First-principles data

formula, system, functional, remark, result
SnF4 adsorbed on bare Cu(111), "coverage 1.14 per nm², intact", vdW-DF2, "the same calculation in r2SCAN+rVV10 missed its lab check; partly dissociated, with a bond stretched by over 18%", "energy of adsorption, negative when adsorption is favorable -2.70 eV"
"wurtzite AlN alloyed with Be and Sn at 16.7% and 16.7% of the cation sites, respectively", "fully relaxed, single Al32Be8Sn8N48 SQS, single domain", r²SCAN+rVV10, -, clamped-ion term e33^(0) -0.49 C/m²; relaxed-ion minus clamped-ion piezoelectric constant e33 1.91 C/m²; clamped-ion component C33 of the elastic tensor 459 GPa
4H-SiC, "N_i defect, 4H polytype, neutral, 1 unpaired electron, 1e20 defects/cm³, averaged over directions", PBEsol (partly with r²SCAN force constants) + T-matrix and Boltzmann transport, "the same calculation in r2SCAN missed its lab check; leaves out scattering by the defect's spin or reorientation; from a small supercell, whose images affect the defect strongly", κ_lat at 300 K with boundary scattering (L = 20 nm) 25.0 W/(m K); κ_lat at 300 K with boundary scattering (L = 100 nm) 53.3 W/(m K); κ_lat at 300 K with boundary scattering (L = 1000 nm) 96.8 W/(m K)
a-SiO2 (4.1 OH/nm²), "trimethylaluminium adsorbed on a full inhibitor layer of bis(dimethylamino)dimethylsilane (bound by SiMe2(NMe2)2 + H* → SiC4H12N* + C2H7N; 2.1 per nm²), less one molecule per cell,, 1.45 nm² supercell, gas pressure 10 Pa", transition-state theory on optB88-vdW//r²SCAN+rVV10, not checked against measurements; one patch of a glass that a learned potential made; the reference layer relaxed to a lower form; the slab has a lower form; with estimated vibrations, "log₁₀ of the equilibrium fractional surface coverage of the undissociated molecule at 250 °C, reactions excluded -2.5"